[RPBE] GeSi5N8 (space group Pm), +0.8% biaxial strain in the (010) plane: calculated band gap = 4.11 eV
[PBEsol] AlBAs2, sheet: calculated smallest direct gap = 1.552 eV
[WC] Cu5FBr4 (space group I4/mmm, #139): volume = 18.3 Å³/atom
[PBE+U] Li2GeMn3O8 (space group Cmc2_1, #36): lattice constant a = 5.728 Å, lattice constant b = 10.51 Å, lattice constant c = 9.411 Å